We ran HSE06 (relaxed in HSE06) + transition-state theory with r2SCAN prefactors on H interstitial in amorphous In-Ga-O (In:Ga = 1:5) (180-atom cell, configuration 6) (remark: a learned potential made the glass; the activation energy is too high, to judge by measurements) and found that its log10 of the defect diffusion coefficient in cm²/s at 100 °C, with the Fermi level at the CBM and trapping at charge -1 is -22.0, its log10 of the defect diffusion coefficient in cm²/s at 200 °C, with the Fermi level at the CBM and trapping at charge -1 is -17.6, its log10 of the defect diffusion coefficient in cm²/s at 300 °C, with the Fermi level at the CBM and trapping at charge -1 is -14.8 and its log10 of the defect diffusion coefficient in cm²/s at 400 °C, with the Fermi level at the CBM and trapping at charge -1 is -12.7.

When a Si dangling bond (backed by three O) with added Cl near the interface of SiO2 on Si(110) (4.3 Å into the a-SiO$_{2}$ from interface 2) is calculated with DFT-r2SCAN (remark: one site in one model; the site was built around H, so may be tight; a lower structure may be missing; not checked against measurements), the ΔE$_{pass}$ (molecular Cl$_{2}$ reference, E$_{F}$ at Si midgap, negative if exothermic) is -3.36 eV and the E(products) − E(reactants) for passivation by HCl yielding 1/2 H$_{2}$, with ε$_{F}$ at silicon midgap is -2.39 eV.

We ran scalar-relativistic r2SCAN on an isolated pair of neutral Be and O atoms (lowest electronic state found, the interaction energy over the bare nuclei's repulsion) (remark: not checked against measurements) and found that its screening function at an interatomic distance of 0.6 Å is 0.0810, its screening function at an interatomic distance of 0.7 Å is 0.0533, its screening function at an interatomic distance of 0.8 Å is 0.0302, its screening function at an interatomic distance of 0.9 Å is 0.0128, its screening function at an interatomic distance of 1 Å is 0.000850 and its screening function at an interatomic distance of 1.1 Å is -0.00688.

We ran optB88-vdW//rev-vdW-DF2 on the reaction CHCCHO* → CHCCO* + H* on Cu(111) (remark: not checked against measurements) and found that its surface reaction energy ΔE, each adsorbate in its own cell is 0.41 eV.

When AlPtHf [P-62m, #189] (cell and coordinates from the r²SCAN meta-GGA) is calculated with HSE06 + Boltzmann transport with a constant mean free path (remark: the same calculation in r2SCAN missed its lab check; so anisotropic that a polycrystal's value can lie far from the mean), the ordinary R$_{H}$ (B ∥ a, B → 0, 295 K) is 5.24 ×10⁻¹⁰ m³/C, the ordinary Hall resistivity per unit field ρ$_{H}$/B at 295 K for weak B along c (negative for electron-like conduction) is 6.22 ×10⁻¹⁰ m³/C and the directionally averaged low-field Hall coefficient R$_{0}$ at T = 295 K is 5.57 ×10⁻¹⁰ m³/C.

We ran harmonic transition-state theory on r2SCAN+rVV10//rev-vdW-DF2 on the reaction Co(cyclo[CCHCHCHCH])(Cp)* → Co(Cp)* + cyclo[CCHCHCHCH]* on Al/Co-terminated CoAl(110) (remark: the same calculation in rev-vdW-DF2 missed its lab check on barriers; the energy of spin polarization is rev-vdW-DF2's; the program warned about an electronic state; the slab's lower magnetic state isn't used) and found that its lg(k$_{fwd}$/s⁻¹) at 200 °C is 3.4, its lg(k$_{fwd}$/s⁻¹) at 300 °C is 5.2, its lg(k$_{fwd}$/s⁻¹) at 400 °C is 6.4 and its log10 of the backward rate constant in site⁻¹ s⁻¹ at 300 °C and unit coverages is 9.3.

We ran HSE06-D3(BJ)//r2SCAN+rVV10 on bis(ethylbenzene)molybdenum adsorbed on a full inhibitor layer of acetic acid (bound by AcOH + NH2* → C2H3O2* + NH3; 4.3 per nm²), less one molecule per cell, on amorphous Si$_{3}$N$_{4}$ surface with 4.3 NH$_{2}$ nm⁻² and 4.3 NH nm⁻² (slab cell with a surface area of 1.16 nm²) (remark: not checked against measurements; one patch of a glass that a learned potential made; the slab has a lower form) and found that its molecular adsorption energy (negative if bound) is -1.10 eV.

We ran DD-RSH-CAM on a Hf-on-Mo substitution in 2H-MoSe$_{2}$ [P6$_{3}$/mmc, #194] (remark: spin-orbit coupling matters here, and is left out; less sure for a partly filled d or f shell) and found that its (-1/-2) defect level above the top of the valence band is 0.69 eV and its (-1/-2) defect level below the bottom of the conduction band is 0.69 eV.